Computed values

compound & space group & theory & remark & result \\
\hline
Sr$_{2}$FeSbO$_{6}$ & C2/m, monoclinic & r2SCAN+rVV10 & - & density 6.03 g/cm³; energy above competing phases -40 meV/atom; cohesive energy 5.31 eV/atom \\
Al$_{3}$TiN$_{4}$ (100) surface & Pm$\bar{3}$m, cubic & r²SCAN & - & surface energy 1.48 J/m² \\
monoclinic Dy$_{2}$O$_{3}$ & C2/m, monoclinic & an optimally tuned hybrid (PBE-based) & 4f levels left out & calculated excess of the least direct gap over the band gap, by the optimally tuned hybrid 0.20 eV; tuned share of exact exchange at short range 26.0 %; spread of the Wannier function that it's tuned on 1.20 Å² \\
LuMoO4 & P-1 & r²SCAN & - & shear modulus 46 GPa; Young's modulus 121 GPa \\